r²SCAN+U run on brownmillerite-type Sr2Fe2O5 (space group #46), interstitial oxygen finished: volume that one added O atom takes up = -6.7 Å³, change of the cell's net moment with one O atom added = 1.7 μB, size of the change of volume on adding one O atom = 6.7 Å³
r²SCAN run on Rb2Ba22Si8O39 (space group #83), interstitial oxygen finished: volume that one added O atom takes up = -6.5 Å³, change of the cell's net moment with one O atom added = 2 μB